At the HSE06-D3(BJ)//r2SCAN+rVV10 level, the etch step Cl2(g) → Cl (on the site's neighbour Si) + Cl (on the site's own Si), with the surface's Si-Si parted (the first reaction of Cl2 near the Si-Si back bond of (*O)(*Si)(*SiCl)SiCl; O inserted in one of its back bonds) on Cl-terminated Si(100)-(2×1) (one Cl per dimer atom) (A$_{cell}$ = 1.18 nm²) (remark: its k-points omit Γ, so the gap may be too wide) shows a calculated gap of the thin slab with its surface states (before the step) of 2.16 eV, a highest occupied level of the slab (before the step, relative to vacuum) of -6.61 eV, a lowest unoccupied level of the slab (before the step, relative to vacuum) of -4.45 eV, a calculated gap of the thin slab with its surface states (at the transition state) of 1.71 eV and a calculated gap of the thin slab with its surface states (with the products adsorbed) of 2.12 eV. According to PBEsol, one Ti adatom on strained Ta(110) (ε$_{xx}$ = ε$_{yy}$ = +1.5%) (remark: the same calculation in r2SCAN+rVV10 missed its lab check on metal adatoms; functionals disagree on its spin) has an adsorption energy from the free atom (negative if bound) of -5.397 eV. At the PBEsol on r2SCAN geometries level, a Pt interstitial in Ta$_4$N$_3$ (I4/mmm) (ordered-vacancy NaCl-type structure) (remark: not checked against measurements) shows a solution energy (against bulk Pt) of 4.55 eV. According to RPBE//rev-vdW-DF2, the reaction Hf(HN(CH3)2)(N(CH3)2)2(NH2)* → Hf(N(CH3)2)2(NH2)* + HN(CH3)2* on Hf/N-terminated HfN(100) (remark: this method puts whole depositions too far uphill) has a reaction energy (each species adsorbed separately) of 0.08 eV.